{"compound": "reaction C2H2* + O* → CHC* + OH* on the Mo(110) surface", "method": "RPBE//rev-vdW-DF2", "remark": "not checked against measurements", "reaction energy at infinite separation of the adsorbed species [eV]": 1.12}